DFT results

DD-PBE0 on HSE06 geometries run on 4H-carborundum (P63mc, #186), ruthenium in an interstitial position, 4H polytype, charge -1, spin 1/2, about C1 symmetry, nucleus: Si with 4 C at 1.76 to 1.90 Å, 3.81 Å from the atom with the most spin (remark: the isotropic part lacks core polarization) finished: isotropic ²⁹Si hyperfine parameter A_iso = -32.7 MHz, ²⁹Si anisotropic HFCC A_aniso (A∥ = A_iso + 2A_aniso) = -2.04 MHz